At the r²SCAN level, the (001) surface of ScTi3 (Pmmn) (5.2 Å film) shows an average nearest-neighbour interatomic distance of 2.725 Å, an extent of the slab's atomic coordinates along the surface normal of 3.937 Å and a minimum atomic pair distance r_min of 2.621 Å.
At the r²SCAN level, the (1 0 0) orthorhombic BiCaPd surface (Pnma, #62) (11.1 Å slab) shows an average nearest-neighbour interatomic distance of 2.836 Å, an extent of the slab's atomic coordinates along the surface normal of 11.16 Å and a minimum atomic pair distance r_min of 2.719 Å.